Simulation summary

Crystal  Symmetry  Method  Screening parameter [Å⁻¹]
Li2SrSnSe4  I-42m  a fit to the RPA's screening (on r2SCAN's bands)  1.16
rhombohedral LiErS2  R-3m  a fit to the RPA's screening (on r2SCAN's bands)  1.27
cubic ordered In0.25Al0.75As  P-43m  a fit to the RPA's screening (on r2SCAN's bands)  1.17
orthorhombic ordered GaSn0.5Ge0.5Se3  Fdd2  a fit to the RPA's screening (on r2SCAN's bands)  1.17
petedunnite (CaZnSi2O6)  C2/c  a fit to the RPA's screening (on r2SCAN's bands)  1.45
diopside (CaMgSi2O6)  C2/c  a fit to the RPA's screening (on r2SCAN's bands)  1.45
Ba2ZnTeO6  Fm-3m  a fit to the RPA's screening (on r2SCAN's bands)  1.45
rhombohedral RbScTe2  R-3m  a fit to the RPA's screening (on r2SCAN's bands)  1.16
BaIn2P2  P21/m  a fit to the RPA's screening (on r2SCAN's bands)  1.19